Calculated properties

Compound & Space group & System & Theory & Remark & Result \\
\hline
KBa2O6I & Fm-3m & - & LDA & - & Poisson's ratio (Hill) 0.297; speed of sound (longitudinal, polycrystalline) 5.233 km/s; polycrystalline shear wave velocity 2.812 km/s; Debye temperature from elastic constants 375.8 K \\
HfSr3GeO7 & I4mm & - & r2SCAN & - & ΔHf -3.10 eV per atom \\
Ti3N2O & C2/m & on the lattice of Ti3C2O & r2SCAN & - & electronic DOS in a window of about ±0.4 eV centered on the Fermi energy 0.455 states/eV per atom; modulus of rigidity (Hill average) 136.2 GPa; VRH Young's modulus 338.9 GPa; Poisson's ratio (Hill) 0.244; speed of sound (longitudinal, polycrystalline) 8.810 km/s; polycrystalline shear wave velocity 5.127 km/s \\
In4AlN3Sb2 & Imm2 & - & MACE-MPA-0 (machine-learned potential) & - & volume per atom 21.5 Å³ per atom \\
Mn2Mg2S3Te & Cm & spins 120° spiral & LDA+U & - & net magnetic moment μ 0.00 μB per atom \\
RhSi2 & Fm-3m & - & rMS-RPBEl & - & ΔHf -0.47 eV per atom \\
ZnNi8 & I4/mmm & +2% uniaxial strain along [110], other dimensions held & r2SCAN & - & theoretical bandgap 0.00 eV \\
AlGaSe3 & Cmc21 & +1% uniaxial strain along [001] & HSE06+D3(BJ) & - & theoretical Eg (direct) 1.793 eV \\
NiCo4 & Immm & -1.6% biaxial strain in the (100) plane & r2SCAN & - & theoretical bandgap 0.00 eV \\
TiHfC & R3m & - & PBEsol & - & electronic DOS in a window of about ±0.4 eV centered on the Fermi energy 0.460 states/eV per atom \\
Co3Mn2CuO8 & R-3m & - & r2SCAN & - & net magnetic moment μ 0.00 μB per atom \\
NbTaN & P4/nmm & - & PBEsol+DMFT & - & largest long-lived d-shell local moment in the paramagnetic state 0.097 Bohr magnetons; largest instantaneous d-shell magnetic moment 1.701 Bohr magnetons; mass enhancement factor 1.063 \\
Al7NP3As3 & R3m & - & SevenNet-0 (machine-learned potential) & - & ΔHf -0.52 eV per atom \\
α-Cu4Ti & - & - & PET-OMat-S (machine-learned potential) & - & modulus of rigidity (Hill average) 47.81 GPa; VRH Young's modulus 128.4 GPa; elastic stiffness c11 176.5 GPa; elastic stiffness c12 105.9 GPa; elastic stiffness c13 124.1 GPa; elastic stiffness c33 170.0 GPa \\
SnRuSr2O6 & P4/mmm & - & LDA & doubtful: it includes the strain energy of another functional's geometry & ΔHf -2.30 eV per atom \\
Ti4CN3 & Cmmm & - & PBEsol & - & electronic DOS in a window of about ±0.2 eV centered on the Fermi energy 0.359 states/eV per atom \\
stannite-type CuMn2InSe4 & I-42m & +1% uniaxial strain along [110], other dimensions held & HSE06 & - & net magnetic moment μ 0.00 μB per atom \\
AuCaAs & P63mc & - & SevenNet-l3i5 (machine-learned potential) & - & modulus of rigidity (Hill average) 19.21 GPa; VRH Young's modulus 51.21 GPa; elastic stiffness c11 116.3 GPa; elastic stiffness c12 81.15 GPa; elastic stiffness c13 23.82 GPa; elastic stiffness c33 48.37 GPa \\
PuRb2Cl6 & P-3m1 & - & HLE17 & - & maximum atom-resolved spin moment 4.658 Bohr magnetons \\
CsAgCdSe2 & I-4m2 & - & HSE06 & - & volume per atom 29.7 Å³ per atom \\
AlMoNbC & P-3m1 & - & r2SCAN & - & density 6.825 g/cm3; mean nearest-neighbor separation 2.302 Å; length of lattice vector a 3.063 Å; lattice constant c 13.65 Å; average of the 12 shortest interatomic distances from the Al site 2.939 Å \\
HfTiN2O & I4mm & - & r2SCAN & - & bulk modulus B 173 GPa \\
Hf4WMn5 & P4/mmm & - & PBEsol & - & volume per atom 14.7 Å³ per atom \\
Ge2H4O2SSe & Pc & at 4 GPa & r2SCAN+D3(BJ)-ATM & - & volume per atom 12.5 Å³ per atom \\